Compound  Space group  Case  Functional  Closest lead–arsenic distance, charge state +1 [Å]  Displacement of Pb from the lattice site in charge state +1 [Å]  Closest lead–arsenic distance, charge state 0 [Å]  Displacement of Pb from the lattice site in charge state 0 [Å]  Closest lead–arsenic distance, charge state -1 [Å]  Displacement of Pb from the lattice site in charge state -1 [Å]
cubic Al3InAs4  P-43m  lead-for-aluminum substitution (Pb(Al)), chemically ordered alloy  HSE06  2.66  0.01  2.75  0.01  2.82  0.17